First-principles data

La₂YCu₃O₆ (C2/m) by HSE06 (remark: doubtful: it includes the strain energy of another functional's geometry) → excess enthalpy over a mechanical mixture of R3̄m LaCuO₂ and R3̄m YCuO₂ 8.742 meV/atom